## a-SiO2 with a surface OH coverage of 4.1 per nm², RuO4 adsorbed on a full inhibitor layer of methanesulfonic acid (bound by MeSO3H + OH* → CH3SO3* + H2O; 3.4 per nm²), 1.45 nm² cell
transition-state theory on HSE06-D3(BJ)//r2SCAN+rVV10 results
remark: not checked against measurements; one patch of a glass that a learned potential made; the slab has a lower form; with estimated vibrations
E_a(molecular desorption, 250 °C) in the Arrhenius rate law: 0.46 eV
log10[k_des,mol (s⁻¹)] at 150 °C: 9.9
log10[k_des,mol (s⁻¹)] at 250 °C: 11.0
log10[k_des,mol (s⁻¹)] at 350 °C: 11.7